{"formula": "tetragonal copper dialuminide (CuAl₂)", "sg": "I4/mcm", "case": "Nᵢ migration, fastest direction: [001]", "xc": "RPBE + harmonic transition-state theory on rescaled r2SCAN geometries and vibrations", "remark": "not checked against measurements", "common logarithm of the diffusion constant in m² s⁻¹ at 100 °C": -25.9, "common logarithm of the diffusion constant in m² s⁻¹ at 400 °C": -16.9, "common logarithm of the diffusion constant in m² s⁻¹ at 800 °C": -12.7, "effective activation energy of diffusivity, −kB d(ln D)/d(1/T), at 400 °C [eV]": 1.50, "log₁₀[D₀/(m² s⁻¹)] at 400 °C": -5.7}
{"formula": "Bi adatom on a free-standing 1H-MoS₂ monolayer containing a single top-layer S vacancy", "case": "at the first-order saddle point of the penetration path", "xc": "r2SCAN+rVV10", "height relative to the layer mid-plane (negative below) [Å]": -1.20, "net Bader charge of Bi [e]": 0.51, "local magnetic moment on the Bi atom from Hirshfeld partitioning [Bohr magnetons]": 0.13, "M_tot [Bohr magnetons]": 1, "nearest-neighbour Bi–S distance [Å]": 2.42, "nearest-neighbour Bi–Mo distance [Å]": 2.68}
{"formula": "vacuum-separated Hf₀.₅Zr₀.₅O₂ (-111) slab containing 5 cation layers and constructed from the monoclinic structure (space group P21/c)", "case": "alternating Hf/Zr layers, coverage of 4 HF per 44 Å² surface cell on each side", "xc": "one-shot HSE06 on r2SCAN+rVV10 orbitals and geometries", "remark": "not checked against measurements; sensitive to the arrangement of H", "ΔIP vs. bare film (bulk VBM reference, mean of both surfaces) [eV]": -0.47}
{"formula": "acid dissociation equilibrium C₆H₁₃NO₄ ⇌ H⁺ + C₆H₁₂NO₄⁻ in aqueous solution", "case": "ligand, in any protonation state: bicinate", "xc": "ωB97M-V/SMD//B3LYP-D4 with no outer waters and a literature proton hydration energy", "remark": "this method missed its lab check; the method's mean absolute error on like measurements is 3.0 log units", "pK_a at 25 °C": 10.0, "standard-state reaction Gibbs free energy (25 °C) [kJ/mol]": 57.2}
{"formula": "3R-molybdenum disulfide", "sg": "R3m", "case": "iron at the molybdenum position", "xc": "DD-RSH-CAM", "remark": "less sure for a partly filled d or f shell; a charge may not be stable; this method missed its lab check", "(2−/3−) CTL above the VBM [eV]": 1.21, "(2−/3−) CTL below the CBM [eV]": 0.17}
{"formula": "H₂O₂ adsorbate on a clean NiAl(110) substrate", "case": "1.08 intact molecules per nm²", "xc": "r2SCAN+rVV10", "remark": "at best metastable, as a reacted form is lower in r2SCAN+rVV10", "total Bader charge summed over the adsorbate atoms, net of nuclear charge [e]": -0.19, "work function change upon adsorption [eV]": -0.07}
{"formula": "Ir(111)-supported Al5 cluster", "case": "no reaction with the surface", "xc": "RPBE", "remark": "the same calculation in r2SCAN+rVV10 missed its lab check; a larger cell may hold a lower, longer shape", "energy of the heaped or upright form less the flat-lying form [eV]": 1.34}
{"formula": "amorphous In-Ga oxide (In:Ga = 3:1)", "case": "O atom (bonded to 2 In and 1 Ga; 2.94 Å from the defect) at interstitial H (charge +1; as a hydroxyl; nearest metals In at 2.5 Å, In at 2.7 Å, In at 2.7 Å, In at 2.9 Å and In at 3.2 Å)", "xc": "DFT (r2SCAN)", "remark": "not checked against measurements; a learned potential made the glass; without the cell's charged background, about 0.2 eV higher per unit of positive charge; with the core hole its sign may differ", "ΔEB(O 1s, initial state) with respect to the pristine-film O average [eV]": -0.02, "initial-state O 1s core-level binding energy shift relative to the same atom in the defect-free structure [eV]": 0.09}
{"formula": "gaseous MnH(CO)5", "xc": "ωB97M-V//PBE0-D3(BJ)", "ground-state spin multiplicity": 1}
{"formula": "a parallel bilayer of WS2 midway between AbA BcB and AbA CaC stacking", "case": "sites lettered from the bottom, anions in capitals, doped by two symmetric gates, carriers at 300 K, atoms held fixed", "xc": "rev-vdW-DF2", "remark": "not checked against measurements", "electronic free-energy difference ΔF from the AbA BcB configuration at 3×10¹³ electrons/cm² [meV per unit cell]": 15.20}
{"formula": "tetragonal molybdenum disilicide (MoSi₂)", "sg": "I4/mmm", "case": "C11b phase, under uniaxial tensile stress along [111]", "xc": "DFT (r2SCAN)", "remark": "past the first instability in r2SCAN", "transverse strain ε⊥ orthogonal to [1-10] and the load under an applied tensile strain of 12.5% [%]": -1.2, "transverse strain ε⊥ orthogonal to [1-10] and the load under an applied tensile strain of 15% [%]": -1.4, "transverse strain ε⊥ orthogonal to [1-10] and the load under an applied tensile strain of 16.3% [%]": -1.6, "transverse strain ε⊥ orthogonal to [1-10] and the load under an applied tensile strain of 16.9% [%]": -1.7, "transverse strain ε⊥ orthogonal to [1-10] and the load under an applied tensile strain of 17.5% [%]": -1.8, "transverse strain ε⊥ orthogonal to [1-10] and the load under an applied tensile strain of 18.1% [%]": -1.9}
{"formula": "Zr adatom on Al-terminated D023 Al3Zr(112)", "case": "bulk-truncated surface, most stable termination", "xc": "DFT (PBEsol)", "remark": "not checked against measurements; uses lower magnetic states in which it wasn't relaxed", "E_f^eff at 300 °C (relative to stoichiometric bulk) [eV]": 1.80}